DFT results

InAl3P4 (space group P-43m), Br on P's site, an ordered alloy by hybrid DFT (HSE06) → distance from the Br atom to its nearest neighbour, Al (charge +2) 2.70 Å, displacement of the Br atom from the lattice site (charge +2) 0.01 Å, distance from the Br atom to its nearest neighbour, Al (charge +1) 2.65 Å, displacement of the Br atom from the lattice site (charge +1) 0.00 Å, distance from the Br atom to its nearest neighbour, Al (charge 0) 2.44 Å, displacement of the Br atom from the lattice site (charge 0) 0.94 Å